LiZn2GaO4 (space group I-42m) by DFT-r2SCAN -> effective mass of electrons 0.30 m_e
BeZn3S2Se2 (space group Cmm2), -0.5% biaxial strain in the (001) plane by DFT-r2SCAN -> lowest zone-center optical phonon frequency (negative if imaginary) 82.70 1/cm, one-third of the trace of the high-frequency dielectric tensor 5.746, direction-averaged n(0) 2.397
AlCu2La (space group P6_3/mmc, no. 194) by DFT-PBEsol -> elastic modulus C33 86.77 GPa, elastic modulus C44 10.71 GPa, Poisson's ratio νH in the Hill approximation 0.364, longitudinal wave speed cL in a polycrystal 4.155 km/s, vt (polycrystal) 1.924 km/s, ΘD (elastic) 241.0 K
F6KLaSr (space group P3, no. 143) by PET-MAD-S 1.6 (machine-learned potential) (remark: doubtful) -> average volume per atom 15.2 Å³ per atom
Rb4HCl3 (space group Pm-3m) by DFT-r2SCAN -> longitudinal wave speed cL in a polycrystal 3.183 km/s, vt (polycrystal) 1.769 km/s, ΘD (elastic) 179.4 K
Al2GaInN4 (space group R3m, no. 160) by DFT-r2SCAN -> formation energy from the elements -0.90 eV atom⁻¹
ScTiP2 (space group R-3m), at 20 GPa by DFT-r2SCAN -> lowest zone-center optical phonon frequency (negative if imaginary) 255.4 1/cm
ScGe2NbO8 (space group I-4m2) by HSE06+BSE -> ground-state direct-exciton binding energy 0.780 eV, EX (lowest bright state) 4.306 eV, n_BSE(589 nm) 2.260
Ga2GeHf8Si (space group P422, no. 89) by SevenNet-0 (machine-learned potential) -> incompressibility 124 GPa
Ca2Cu4Se3S (space group Cm) by DFT-PBEsol -> average volume per atom 18.3 Å³ per atom
PdSe2Br2Cl4 (space group P-1), at 6 GPa by r2SCAN+D3(BJ) (remark: doubtful: the cells may differ in a second way, such as a distortion that only some of them made, so their differences needn't come from the stated change) -> lowest zone-center optical phonon frequency (negative if imaginary) 59.43 1/cm
BiCu2Sn4 (space group R-3m) by SevenNet-0 (machine-learned potential) -> average volume per atom 25.0 Å³ per atom
Ag4O4PbSr (space group C2, no. 5) by DFT-PBEsol -> effective mass of electrons 0.64 m_e
MgBePb2P4 (space group I-4) by DFT-PBEsol (remark: without LO-TO splitting) -> highest Γ-point phonon frequency 558 1/cm
trimanganese silicide (space group P6_3/mmc, no. 194) by DFT-PBEsol (remark: not the ground state) -> ρ 7.326 g/cm3, average nearest-neighbor distance ⟨dNN⟩ 2.470 Å, a 4.997 Å, c-axis lattice parameter 4.045 Å, mean distance d_avg of the 12 nearest atoms from the Si site 2.497 Å; vs experiment: Mn3Si (β): density = 6.6 g/cm³ (high-temperature form)
ZrHfS3Te (space group P3m1) by DFT (LDA) -> average volume per atom 23.1 Å³ per atom